Computed values

Crystal  Space group  Case  Theory  Remark  Isotropic ¹¹⁵In hyperfine coupling a [MHz]  Axial ¹¹⁵In hyperfine coupling b (A∥ = a + 2b) [MHz]
bixbyite In2O3  #206  Zn-on-In substitution, charge 0, spin 1/2, on the In site with 6 O at a mean 2.19 Å, about C2 symmetry, nucleus: In with 6 O at 2.12 to 2.24 Å, 2.24 Å from the atom with the most spin, mean of 2 alike  PBEsol on HSE06 geometries  a lower, rearranged state exists; the isotropic part lacks core polarization  -55.1  -0.56